Calculated properties

When Mn3Ga2Al [Cmmm, No. 65] is calculated with r2SCAN+rVV10, the energy of formation is -0.3 eV/atom.
We ran LDA on Sc2AsSe [Pmmn, No. 59] and found that its energy of formation is -1.7 eV/atom.
When V4Ir [C2/m, No. 12] is calculated with r2SCAN+rVV10, the energy of formation is -0.4 eV/atom.
When Mo2RhCu [Pmmm] is calculated with r2SCAN, the energy of formation is 0.0 eV/atom.
We ran LDA on InAl3P2Sb2 [Amm2] and found that its energy of formation is -0.2 eV/atom.
When Y2PtAg [Fm-3m, No. 225] is calculated with r2SCAN, the energy of formation is -0.8 eV/atom.
We ran MACE-MPA-0 (machine-learned potential) on Sc2ZrGaN [P4/mmm, No. 123] and found that its energy of formation is -1.1 eV/atom.
We ran PET-OMat-S (machine-learned potential) on La2ZrTiGe2 [Immm] and found that its energy of formation is -0.6 eV/atom.
We ran optB86b-vdW on Sn2TaS3Te3 [P3m1, No. 156] and found that its energy of formation is -0.4 eV/atom.
We ran HSE06 on Cd5S4Te [I-4m2, No. 119] and found that its energy of formation is -0.7 eV/atom.
We ran SevenNet-l3i5 (machine-learned potential) on PbFe2S4 [I4/m, No. 87] (remark: doubtful: it relaxed to a cell whose proportions differ from the given one's by over 8%) and found that its energy of formation is -0.4 eV/atom.
We ran r2SCAN on AgAsF4 [P4/mmm, No. 123] and found that its energy of formation is -1.6 eV/atom.
When BaSrSeTe [R3m] is calculated with RPA@r2SCAN, the energy of formation is -2.2 eV/atom.
We ran AM05 on NaLiZnS2 [P3m1, No. 156] and found that its energy of formation is -1.0 eV/atom.
When In5AlSb6 [P3m1, No. 156] is calculated with LDA (remark: doubtful: it includes the strain energy of another functional's geometry), the energy of formation is -0.1 eV/atom.
We ran r2SCAN+rVV10 on MgCaPt2Al2 [P-3m1, No. 164] and found that its energy of formation is -0.9 eV/atom.
When B4P2AsSb [P-4m2] is calculated with LDA, the energy of formation is -0.1 eV/atom.
When InGa2Al2Sb5 [I-4m2, No. 119] is calculated with PBEsol+D3(BJ), the energy of formation is 0.0 eV/atom.
When ZrRuCoGa [F-43m, No. 216] is calculated with PBEsol, the energy of formation is -0.5 eV/atom.
When ZrSi (phase not stated) is measured, the formation enthalpy is -147.8 kJ/mol. We ran LAK on ZrSi [F-43m] (remark: doubtful: it includes the strain energy of another functional's geometry) and found that its energy of formation is 0.3 eV/atom.
We ran r2SCAN on Li2MgBr2Cl2 [Cmmm, No. 65] and found that its energy of formation is -2.0 eV/atom.
When CsNaAg2Se2 [P-3m1, No. 164] is calculated with SCAN (remark: doubtful: it includes the strain energy of another functional's geometry), the energy of formation is -0.7 eV/atom.
When Ir2CuZn3 [Cmmm, No. 65] is calculated with LDA, the energy of formation is -0.2 eV/atom.
When La2InGe [P4/mmm, No. 123] is calculated with PBEsol, the energy of formation is -0.6 eV/atom.